Calculated properties

amorphous SiO2 with a surface F coverage of 4.1 nm⁻², etch step (*O)3SiF + HF(g) + H2O(g) → (*O)2SiF2 + *OH + H2O(g) (HF breaking the Si-O back bond, with H2O as the proton's relay), reacting Si: initial d(Si-F) = 1.56 Å, d(Si-O) = 1.61, 1.62, 1.64 Å, 1.64 Å bond broken, 1.45 nm² supercell
functional: r2SCAN+rVV10
remark: one patch of a glass that a learned potential made; one site of one small amorphous model; the surface is metastable, as it has a lower form
lower limit on the imaginary-mode frequency νi at the saddle point: 260 1/cm